Calculations on SnSi4Ge2C3 (space group Cm) with PBEsol yield an average volume per atom of 14.9 Å³ per atom.
With PBEsol, we obtain for rhombohedral CaC6 an average volume per atom of 10.3 Å³ per atom.
Calculations on Ga2SnPbSe2 (space group R3m) with rVV10 (remark: doubtful: the cells may differ in a second way, such as a distortion that only some of them made, so their differences needn't come from the stated change) yield an average volume per atom of 27.6 Å³ per atom.
With MS2, we obtain for Ba2SrSeO6 (space group Fm-3m) an average volume per atom of 14.7 Å³ per atom.